First-principles data

With DFT (PBEsol), we obtain for RuGe [No. 221] (+1.2% uniaxial strain parallel to [001]) an energy difference ΔE with respect to the unstrained lattice of 2.121 meV per atom and a uniaxial stress σ (positive in tension) of 4.340 GPa.